DFT results

A neutral O vacancy in DyFeO3 in Pnma (O-rich) was studied in r2SCAN+U, where its formation energy equals 5.05 eV.

Within r2SCAN, a neutral vacant Sr site in In<sub>6</sub>PdSr<sub>2</sub> in P-3m1 (at the Sr-rich extreme) is found to have a formation energy of 2.33 eV.